{"compound": "Pt3NiAl2", "space_group": "C2/m", "system": "Ir substituting for Pt (next to 6 Al, 2 Ni and 4 Pt), 1 in 18", "method": "r2SCAN+SOC", "remark": "doubtful: it includes the strain energy of another functional's geometry", "energy of substitution [eV]": 0.45}
{"compound": "Ba₃Pt₄Sn₄", "space_group": "I4̄2m", "system": "Sr(Ba) center, 1 in 9", "method": "MACE-MPA-0 (machine-learned potential)", "energy of substitution [eV]": 0.04}
{"compound": "Zr5Te6", "space_group": "P-3m1", "system": "Br substituting for Te (site 3 of 3), 1 in 18", "method": "optB86b-vdW", "remark": "doubtful: it includes the strain energy of another functional's geometry", "energy of substitution [eV]": -0.01}
{"compound": "Ge₂O₆Zr", "space_group": "C2/c", "system": "Sc(Zr) center, 1 in 4", "method": "DFT-HSE06", "remark": "doubtful: it includes the strain energy of another functional's geometry", "energy of substitution [eV]": 3.33}
{"compound": "C₅CrMo₃W", "space_group": "Amm2", "system": "Co(Cr) center, 1 in 5", "method": "DFT-r2SCAN", "energy of substitution [eV]": 1.70}
{"compound": "AlPt₅", "space_group": "Cmmm", "system": "Au(Pt) center (site 1 of 3), 1 in 30", "method": "DFT-r2SCAN", "energy of substitution [eV]": 0.64}
{"compound": "Cu₂MgS₂Se₂Si", "space_group": "C2", "system": "As(S) center, 1 in 8", "method": "DFT-PBEsol", "energy of substitution [eV]": 1.87}
{"compound": "Al₆Ca₄O₁₃", "space_group": "I4̄3m", "system": "Fe(Al) center, 1 in 12", "method": "DFT-r2SCAN", "remark": "doubtful: two programs disagree under PBEsol", "energy of substitution [eV]": 4.55}